DFT results

1. CdAlInSeTe₃ (space group P1, #1): HSE06 (remark: doubtful: it includes the strain energy of another functional's geometry) mixing enthalpy with respect to P1 CdAl₂SeTe₃ and P1 CdIn₂SeTe₃ -0.409 meV atom⁻¹